{"compound": "UVO5", "space_group": "Pbcm", "method": "r2SCAN+U", "electron mass (along c) [m_e]": 0.65, "electron mass (along b) [m_e]": 0.88}
{"compound": "strontium bromide (SrBr2)", "space_group": "P4/n", "method": "r2SCAN+rVV10", "electron mass (in the ab plane) [m_e]": 0.55, "electron mass (along c) [m_e]": 0.54}
{"compound": "SrAuF4", "space_group": "I4/mcm", "method": "r2SCAN meta-GGA", "electron mass (along c) [m_e]": 32}
{"compound": "K3NdDy2O6", "space_group": "C2/m", "method": "r2SCAN meta-GGA", "electron mass (at 4° from [101]) [m_e]": 0.67, "electron mass (along b) [m_e]": 0.71, "electron mass (at 9° from [10−1]) [m_e]": 0.75}
{"compound": "CmH2Br", "space_group": "R-3m", "method": "r2SCAN+rVV10", "electron mass (in the ab plane) [m_e]": 3.6, "electron mass (along c) [m_e]": 40}
{"compound": "LaSiAs3", "space_group": "Pna21", "method": "r2SCAN meta-GGA", "electron mass (along a) [m_e]": 0.19, "electron mass (along c) [m_e]": 0.82, "electron mass (along b) [m_e]": 16}
{"compound": "potassium germyl (KGeH3)", "space_group": "Pnma", "method": "r2SCAN meta-GGA", "electron mass (along a) [m_e]": 0.44, "electron mass (along b) [m_e]": 1.9, "electron mass (along c) [m_e]": 1.9}
{"compound": "CrZrSnO6", "space_group": "P42nm", "method": "r2SCAN+U", "electron mass (in the ab plane) [m_e]": 6.9, "electron mass (along c) [m_e]": 42}
{"compound": "Rb3CaSn2Cl9", "space_group": "P-3m1", "method": "r2SCAN+rVV10", "electron mass (in the ab plane) [m_e]": 0.59, "electron mass (along c) [m_e]": 1.2}
{"compound": "Ni5GeO4(BO3)2", "space_group": "Pmc21", "method": "r2SCAN+U", "electron mass (along a) [m_e]": 0.37, "electron mass (along c) [m_e]": 0.49, "electron mass (along b) [m_e]": 1.3}
{"compound": "Ba3Y4O9", "space_group": "R32", "method": "r2SCAN meta-GGA", "electron mass (in the ab plane) [m_e]": 1.5, "electron mass (along c) [m_e]": 0.75}
{"compound": "Tl3Y2SbSe6", "space_group": "C2/m", "method": "r2SCAN+rVV10", "electron mass (at 3° from [10−1]) [m_e]": 0.12, "electron mass (at 4° from [101]) [m_e]": 0.40, "electron mass (along b) [m_e]": 0.45}